Simulation summary

ZnWO3 [Fddd] was studied in r2SCAN+U, where its formation energy equals -1.80 eV/atom.

Within r2SCAN+U, CeTm2O4 [Pnma] is found to have a formation energy of -3.74 eV/atom.

ScSn2SbS6 [P1] was studied in rev-vdW-DF2, where its formation energy equals -0.82 eV/atom.

CdAlSbSe [R3m] was studied in r2SCAN+rVV10, where its formation energy equals -0.51 eV/atom.

Within r2SCAN+U, VOF [P1] is found to have a formation energy of -2.79 eV/atom.

Within r2SCAN+rVV10, Ti3NbP5 [C2/c] is found to have a formation energy of -0.98 eV/atom.

Mn2Fe2Tc2O9 [P-3c1] was studied in r2SCAN, where its formation energy equals -1.74 eV/atom.

MgFeAlSbTe3 [Pc] was studied in r2SCAN, where its formation energy equals -0.27 eV/atom.

Within r2SCAN+rVV10, La2WO5(O2) [P3] is found to have a formation energy of -2.94 eV/atom.

Within r2SCAN+rVV10, Cr3TeSe2 [R-3m] is found to have a formation energy of -0.56 eV/atom.

1T-ZrS2 [P-3m1] was studied in r2SCAN+rVV10, where its formation energy equals -1.80 eV/atom. Experimentally, it has a formation enthalpy of -577.39 kJ/mol (α, 298 K).

Within r2SCAN, LaSc2Ge3 [Pnma] is found to have a formation energy of -0.80 eV/atom.